La2VO5 (P21/m) | r2SCAN+U | ρ 5.50 g cm⁻³ | energy relative to the most stable decomposition products -10 meV per atom
NbC6 (R-3m) | DFT (r2SCAN) (remark: the magnetic order is undecided) | maximum magnetic moment on an individual atom 0.75 μ_B | μ0M 0.22 T | spin polarization ratio at the Fermi energy (absolute value) 37 % | energy of the lowest non-ferromagnetic order relative to the ferromagnetic state 0.0 meV per magnetic atom
BeZnGe2As4 (I-42m) | DFT (r2SCAN) | net spin moment 0.00 μ_B/atom
PaMn2Ga2(103) (I4/mmm) | DFT (r2SCAN) | vacuum work function 4.15 eV